Computed values

r2SCAN gives VMnP (P-62m) an unscreened plasma frequency of 2.18 eV, an rms Fermi velocity ⟨v_F²⟩^(1/2) of 2.08 ×10⁵ m/s, a resistivity–mean free path product (ρλ) of 22.8 ×10⁻¹⁶ Ω m², a lowest Drude plasma frequency of 2.00 eV, a maximum plasma frequency of 2.52 eV and a ρ$_{0λ}$ along the best axis of 17.0 ×10⁻¹⁶ Ω m².
r2SCAN gives Rh$_{3}$La$_{2}$Ge (R$\bar{3}$m, rhombohedral) an unscreened plasma frequency of 4.43 eV, an rms Fermi velocity ⟨v_F²⟩^(1/2) of 5.55 ×10⁵ m/s, a resistivity–mean free path product (ρλ) of 14.3 ×10⁻¹⁶ Ω m², a lowest Drude plasma frequency of 3.97 eV, a maximum plasma frequency of 5.24 eV and a ρ$_{0λ}$ along the best axis of 10.9 ×10⁻¹⁶ Ω m².
r2SCAN predicts that Zn$_{2}$CuTi (F$\bar{4}$3m, cubic) has an unscreened plasma frequency of 4.71 eV, an rms Fermi velocity ⟨v_F²⟩^(1/2) of 5.16 ×10⁵ m/s and a resistivity–mean free path product (ρλ) of 11.6 ×10⁻¹⁶ Ω m².
r2SCAN predicts that Ru$_{7}$Sc$_{4}$Si$_{6}$ (Im$\bar{3}$m, cubic) has an unscreened plasma frequency of 2.19 eV, an rms Fermi velocity ⟨v_F²⟩^(1/2) of 2.28 ×10⁵ m/s and a resistivity–mean free path product (ρλ) of 26.2 ×10⁻¹⁶ Ω m².
r2SCAN gives Hg$_{2}$AgAc$_{3}$ (Cmmm, orthorhombic) an unscreened plasma frequency of 4.00 eV, an rms Fermi velocity ⟨v_F²⟩^(1/2) of 4.96 ×10⁵ m/s, a resistivity–mean free path product (ρλ) of 17.8 ×10⁻¹⁶ Ω m², a lowest Drude plasma frequency of 3.55 eV, a maximum plasma frequency of 4.31 eV and a ρ$_{0λ}$ along the best axis of 14.9 ×10⁻¹⁶ Ω m².
r2SCAN predicts that Cu$_{5}$Ni$_{5}$La$_{2}$ (Pmmm, orthorhombic) has an unscreened plasma frequency of 3.79 eV, an rms Fermi velocity ⟨v_F²⟩^(1/2) of 3.92 ×10⁵ m/s, a resistivity–mean free path product (ρλ) of 14.2 ×10⁻¹⁶ Ω m², a lowest Drude plasma frequency of 3.03 eV, a maximum plasma frequency of 4.95 eV and a ρ$_{0λ}$ along the best axis of 9.01 ×10⁻¹⁶ Ω m².
r2SCAN predicts that Ir$_{2}$CaB$_{2}$ (Fddd, orthorhombic) has an unscreened plasma frequency of 2.44 eV, an rms Fermi velocity ⟨v_F²⟩^(1/2) of 4.86 ×10⁵ m/s, a resistivity–mean free path product (ρλ) of 41.8 ×10⁻¹⁶ Ω m², a lowest Drude plasma frequency of 1.96 eV, a maximum plasma frequency of 3.01 eV and a ρ$_{0λ}$ along the best axis of 27.8 ×10⁻¹⁶ Ω m².
r2SCAN predicts that W3Fe3N (Fd-3m) has an unscreened plasma frequency of 1.98 eV, an rms Fermi velocity ⟨v_F²⟩^(1/2) of 1.52 ×10⁵ m/s, a resistivity–mean free path product (ρλ) of 21.5 ×10⁻¹⁶ Ω m² and a charge-current spin polarization P$_{j}$ of 6 %.